First-principles data

We ran r2SCAN+rVV10 on monoclinic ZrO$_2$, space group P21/c, with La on 9.38% and V on 9.38% of cation sites (zero stress, one Zr$_{26}$La$_3$V$_3$O$_{64}$ special quasirandom structure (SQS)) and found that its Bader charge of La (average) is 2.14 e, its Bader charge of Zr (average) is 2.68 e, its Bader charge of V (average) is 2.35 e and its Bader charge of O (average) is -1.30 e.